DFT results

r2SCAN+rVV10 run on SnSi3 (P-4m2) finished: V/N = 23.3 Å3/atom